{"compound": "interstitial O near the interface of amorphous Al2O3 on amorphous InGaZn4O7", "system": "4.4 Å into the amorphous Al2O3 from interface 1, bonded to 3 Al at charge +2, bonded to 4 Al at charge -2", "method": "HSE06", "remark": "one site in one model; the glass itself may hold the carrier; includes a wider rearrangement of the stack; the defect moves or rebonds away from this site; not converged with the cell's size; its depth differs with its charge; this method missed its lab check; includes rebonding", "mass-weighted displacement ΔQ between the charge states (+2/+1) [amu^½ Å]": 16.5}
{"compound": "B1 MgO", "system": "nitrogen-on-oxygen substitution, μ_tot(q = +4) = 1 μB, μ_tot(q = +3) = 0 μB", "method": "r2SCAN", "remark": "it has rearranged away from the named sites; the spin is unsure; an unsure charge correction; one charge would lose its carrier to a band", "mass-weighted displacement ΔQ between the charge states (+4/+3) [amu^½ Å]": 1.52, "largest displacement of an atom between the charge states (+4/+3) [Å]": 0.20}
{"compound": "beta-Ga2O3", "space_group": "#12", "system": "sulfur-on-oxygen substitution, O site in a shell of 3 Ga, mean radius 1.91 Å, charge states +1 and 0 with net moments of 1 μB and 0 μB respectively", "method": "r2SCAN", "remark": "one charge is never the lowest (negative U)", "mass-weighted displacement ΔQ between the charge states (+1/0) [amu^½ Å]": 2.30, "largest displacement of an atom between the charge states (+1/0) [Å]": 0.17}
{"compound": "α-quartz SiO2", "system": "silicon vacancy next to a phosphorus-on-silicon substitution, overall spin moment 1 μB when the defect charge is 0, 0 μB when it is -1, metastable arrangement when it is -1", "method": "r2SCAN", "mass-weighted displacement ΔQ between the charge states (0/-1) [amu^½ Å]": 11.99, "largest displacement of an atom between the charge states (0/-1) [Å]": 1.71}